First-principles data

- zero-bias junction of FE Hf0.5Zr0.5O2(001) (Pca2_1) with O-terminated IrO2(100) on both sides, 8 cation planes thick, ordered alloy, rutile IrO2 strained to fit the film, abrupt single-domain model, polarization counted from cubic fluorite, with 1/2 N added for each outermost cation at its top interface, polarized away from the top interface: PBEsol with a finer k-mesh on r²SCAN+rVV10 geometries (remark: not checked against measurements; an electrode reconstructed; the reference film became distorted at an interface; includes any change in the interface's reconstruction) uncorrected N incorporation energy at the stoichiometric interface, referenced to N2 at 0 K 1.90 eV per N added
- a shorted capacitor of polar (Pca21) HfO2 (001) between W(110) electrodes, 8 cation planes thick, bcc W strained to fit the film, abrupt single-domain model, polarization counted from cubic fluorite, with 1/2 N added for each outermost cation at its top interface, polarized toward the top interface: PBEsol on r²SCAN+rVV10 geometries (remark: not checked against measurements; includes any change in the interface's reconstruction) uncorrected N incorporation energy at the stoichiometric interface, referenced to N2 at 0 K -2.08 eV per N added
- shorted MIM capacitor with a wurtzite Al0.67Sc0.33N(0001) dielectric and W(110) electrodes, 8 cation planes thick, ordered alloy with zigzag chains of the rarer cation, bcc W strained to fit the film, abrupt single-domain model, with 2/3 N added for each outermost cation at its top interface, polarized away from the top interface: r²SCAN+rVV10 (remark: not checked against measurements; an electrode reconstructed; includes any change in the interface's reconstruction) uncorrected N incorporation energy at the stoichiometric interface, referenced to N2 at 0 K -0.82 eV per N added
- slab of Pca2_1 Hf0.5Zr0.5O2(111) in contact on both sides with the (111) surface of short-circuited iridium electrodes, 6 cation planes thick, ordered alloy, fcc Ir strained to fit the film, abrupt single-domain model, polarization counted from cubic fluorite, with 1/2 N added for each outermost cation at its top interface, polarized toward the top interface: r²SCAN+rVV10 (remark: not checked against measurements; includes any change in the interface's reconstruction) uncorrected N incorporation energy at the stoichiometric interface, referenced to N2 at 0 K 0.10 eV per N added